Calculations on chromium at the indium position in c-indium(III) oxide (charge +2, spin 1/2, on the In site with 6 O at a mean 2.19 Å, about C2 symmetry, nucleus: In with 5 O at 2.14 to 2.17 Å, 3.47 Å from the atom with the most spin, mean of 2 alike) with DD-PBE0 on HSE06 geometries yield a ¹¹⁵In nuclear quadrupole coupling constant of 252 MHz and a site spin magnetisation (Voronoi-cell integration) of 0.002 electrons.